With r2SCAN, we obtain for pyrochlore La$_{2}$Hf$_{2}$O$_{7}$ (Fd$\bar{3}$m, no. 227) (gap: HSE06, wavelength: 589, thickness: 500) a calculated Kane energy E$_{P}$ of the lowest direct interband transition of 0.03 eV.
With r2SCAN, we obtain for KTaO3 (Pm-3m) a calculated Kane energy E$_{P}$ of the lowest direct interband transition of 1.79 eV.